Q: What does MACE-MPA-0 (machine-learned potential) give for NiAgPd2Sn2 (P3m1, no. 156)?
A: The G_Hill is 24.66 GPa, the Hill-averaged Young's modulus is 68.50 GPa, the C11 is 161.9 GPa, the C12 is 98.18 GPa, the C13 is 72.27 GPa and the C33 is 129.4 GPa.

Task: estimate the PET-OMat-S (machine-learned potential) result for TaV3Cu4 (Pmm2, no. 25).
Answer: G_Hill 59.66 GPa, Hill-averaged Young's modulus 159.5 GPa, polycrystalline Poisson's ratio ν (Hill average) 0.337, longitudinal sound velocity v_l (polycrystalline) 5.163 km/s, S-wave velocity of the polycrystalline material 2.560 km/s and elastic Debye temperature θ_D 360.1 K

Q: What does MACE-MPA-0 (machine-learned potential) give for Au2Cu2O3 (I4_1/amd, no. 141)?
A: The G_Hill is 17.35 GPa, the Hill-averaged Young's modulus is 49.03 GPa, the C11 is 114.9 GPa, the C12 is 59.85 GPa, the C13 is 92.92 GPa and the C33 is 195.9 GPa.

Q: What does PET-MAD-S 1.6 (machine-learned potential) give for ZrTaGaC (P-3m1, no. 164)?
A: The G_Hill is 103.0 GPa, the Hill-averaged Young's modulus is 254.0 GPa, the C11 is 275.2 GPa, the C12 is 87.26 GPa, the C13 is 105.7 GPa and the C33 is 284.1 GPa.

Task: estimate the DFT (PBEsol) result for In2AlP2As (Cm, no. 8).
Answer: G_Hill 34.18 GPa, Hill-averaged Young's modulus 87.98 GPa, polycrystalline Poisson's ratio ν (Hill average) 0.287, calculated Vickers hardness (empirical relation) 5.161 GPa and longitudinal sound velocity v_l (polycrystalline) 5.063 km/s

Task: estimate the PET-OMAD-S (machine-learned potential) result for Ta7Li6 (R-3m, no. 166).
Answer: G_Hill 28.88 GPa, Hill-averaged Young's modulus 78.79 GPa, C11 178.6 GPa, C12 135.5 GPa, C13 52.79 GPa and C33 106.3 GPa

Task: estimate the MACE-MPA-0 (machine-learned potential) result for V2Rh3Pt (Cmmm, no. 65).
Answer: G_Hill 113.6 GPa, Hill-averaged Young's modulus 293.9 GPa, polycrystalline Poisson's ratio ν (Hill average) 0.294, longitudinal sound velocity v_l (polycrystalline) 5.730 km/s, S-wave velocity of the polycrystalline material 3.097 km/s and elastic Debye temperature θ_D 425.4 K

Q: What does PET-MAD-S 1.6 (machine-learned potential) give for TaW2 (Fd-3m, no. 227)?
A: The G_Hill is 106.4 GPa, the Hill-averaged Young's modulus is 279.7 GPa, the C11 is 372.1 GPa, the C12 is 190.0 GPa, the C44 is 118.1 GPa and the polycrystalline Poisson's ratio ν (Hill average) is 0.314.

Task: estimate the PET-OMat-S (machine-learned potential) result for Ag9Cu (C2/m, no. 12).
Answer: G_Hill 22.46 GPa, Hill-averaged Young's modulus 62.19 GPa, polycrystalline Poisson's ratio ν (Hill average) 0.384, longitudinal sound velocity v_l (polycrystalline) 3.468 km/s, S-wave velocity of the polycrystalline material 1.503 km/s and elastic Debye temperature θ_D 195.5 K

Q: What does SevenNet-0 (machine-learned potential) give for BaGdO6I (P312, no. 149)?
A: The G_Hill is 29.99 GPa, the Hill-averaged Young's modulus is 78.87 GPa, the C11 is 151.1 GPa, the C12 is 86.96 GPa, the C13 is 41.45 GPa and the C33 is 70.94 GPa.

Q: What does PET-OMat-S (machine-learned potential) give for Mg3STe2 (Imm2)?
A: The G_Hill is 14.95 GPa, the Hill-averaged Young's modulus is 39.92 GPa, the polycrystalline Poisson's ratio ν (Hill average) is 0.336, the longitudinal sound velocity v_l (polycrystalline) is 4.277 km/s, the S-wave velocity of the polycrystalline material is 2.128 km/s and the elastic Debye temperature θ_D is 228.3 K.

Task: estimate the PET-MAD-S 1.6 (machine-learned potential) result for Ga5N3PAs (Imm2).
Answer: G_Hill 65.59 GPa, Hill-averaged Young's modulus 168.2 GPa, polycrystalline Poisson's ratio ν (Hill average) 0.282, calculated Vickers hardness (empirical relation) 9.904 GPa, longitudinal sound velocity v_l (polycrystalline) 6.234 km/s and S-wave velocity of the polycrystalline material 3.436 km/s

Task: estimate the MACE-MPA-0 (machine-learned potential) result for PdNi2InSb (P3m1).
Answer: G_Hill 40.97 GPa, Hill-averaged Young's modulus 109.4 GPa, C11 173.1 GPa, C12 114.2 GPa, C13 61.54 GPa and C33 180.9 GPa

Task: estimate the PET-OMAD-S (machine-learned potential) result for ScSH (P-6m2).
Answer: G_Hill 87.64 GPa, Hill-averaged Young's modulus 201.6 GPa, C11 213.6 GPa, C12 45.56 GPa, C13 31.73 GPa and C33 218.9 GPa

Q: What does EAM (force field) give for PdCu4 (C2/m, no. 12)?
A: The G_Hill is 29.95 GPa, the Hill-averaged Young's modulus is 83.23 GPa, the polycrystalline Poisson's ratio ν (Hill average) is 0.390, the longitudinal sound velocity v_l (polycrystalline) is 4.167 km/s, the S-wave velocity of the polycrystalline material is 1.771 km/s and the elastic Debye temperature θ_D is 256.5 K.

Q: What does MACE-MPA-0 (machine-learned potential) give for NaScTa2O6 (Fm-3m)?
A: The G_Hill is 61.30 GPa, the Hill-averaged Young's modulus is 167.4 GPa, the C11 is 434.1 GPa, the C12 is 93.70 GPa, the C44 is 25.80 GPa and the polycrystalline Poisson's ratio ν (Hill average) is 0.365.